First-principles data

| Crystal | Case | Functional | Remark | Hf 4f XPS chemical shift relative to the defect-free host [eV] |
|---|---|---|---|---|
| monoclinic HfO2 | point defect Bi_Hf, charge -1, atom: Hf with 7 O at 1.99 to 2.25 Å, 3.9 Å from the defect | HSE06 ΔSCF on r²SCAN geometries | such values missed their lab check, which had only other elements; the frozen core may make Hf's shifts 10 to 20% too large | -0.32 |